An O atom (neighbours Zn at 2.02 Å (which has 4 O), Zn at 2.04 Å (4 O), In at 2.06 Å (5 O), In at 2.16 Å (6 O)) in am-InGaZnO4 (no defects, quench #4, broadening = 1 eV, energy calibrated to expt. ZnO peak) was studied in r²SCAN with a full core hole (remark: such values missed their lab check; a learned potential made the glass), where its leading-edge position of the O K-edge XAS at σ_abs = 0.25 Mb equals 531.85 eV, its centre of gravity of the oxygen K-edge X-ray absorption spectrum over 528–548 eV equals 538.61 eV, its location of the 1st of 3 maxima in the O K-edge absorption cross-section equals 535.1 eV, its O K-edge photoabsorption peak location (no. 2 of 3) equals 538.0 eV and its O K-edge XANES peak position (peak 3 of 3) equals 539.8 eV.